First-principles data

compound & symmetry & case & method & remark & result \\
\hline
Pb$_{2}$GeSi$_{5}$ & Cm & - & PBE & - & calculated energy band gap 0.00 eV \\
PbMgSSe & Pmm2 & - & PBE & without LO-TO splitting & highest optical phonon frequency at Γ 308 1/cm \\
LiSiNO & Pca21 & -3.6% uniaxial strain along [010] & vdW-DF-C09 & - & directionally averaged hole effective mass (harmonic mean) 2.101 m_e; E$_{strain}$ 6.279 meV per atom; uniaxial stress (+ tensile, − compressive) -5.585 GPa \\
ZnSiN2 & R3m & at 15 GPa & LDA & - & conduction-band effective mass 0.45 m_e \\